Calculated properties

compound; case; method; Wiberg bond order from Hg to the ligand's sulphuryl O; minimum mercury–water Wiberg bond index; highest Wiberg bond index (WBI) between Hg and a coordinated water molecule
[Hg(HSO4)(H2O)5]⁺ in aqueous solution; "octahedral, singlet, ligand bound by 1 sulfuryl O, protonated at sulfuryl O; ligand, in any protonation state: sulfate"; ωB97M-V/SMD//B3LYP-D4 with no outer waters; 0.10; 0.08; 0.16